First-principles data

[rVV10] SnPt2S4Se2 (P3m1): ΔE_f = -0.4 eV/atom
[rVV10] LaO3Sc (R-3, #148) (remark: doubtful: it includes the strain energy of another functional's geometry): ΔE_f = -3.6 eV/atom
[DFT-PBEsol] Ag3Ni2 (R-3m, #166): ΔE_f = 0.2 eV/atom
[DFT-PBEsol] HfS8V2W (Pmm2, #25) (remark: doubtful: it includes the strain energy of another functional's geometry): ΔE_f = -1.1 eV/atom
[DFT-r2SCAN] HgZn5S6 (C222): ΔE_f = -0.9 eV/atom
[SevenNet-0+D3(BJ) (machine-learned potential)] HgKRbTe (F-43m, #216): ΔE_f = -0.7 eV/atom
[DFT (LDA)] HgNaS4Sb (I-4, #82): ΔE_f = -0.4 eV/atom
[DFT-HSE06] InMnSn (Pmmm, #47): ΔE_f = 0.1 eV/atom